First-principles data

Task: estimate the DFT (PBE) result for a sheet of BAs.
Answer: in-plane ⟨Y2D⟩ 116.6 N/m

Q: What does r2SCAN+rVV10 give for Sn3SiC2 (space group P3m1) (-2.4% biaxial strain in the (0001) plane)?
A: The strain component in the direction normal to (0001) is -0.131 %.

Q: What does PBE+D3(BJ) give for Ge1 N16 Si11 (space group P1, No. 1) (+1% uniaxial strain along [001])?
A: The computed smallest valence-to-conduction band gap at the same k-point is 4.468 eV.

In the lab, HfC (Fm-3m) shows a bulk modulus of 241 GPa (298 K).
Q: What does DFT (PBE) give for rock salt hafnium carbide?
A: The bulk modulus B is 242 GPa.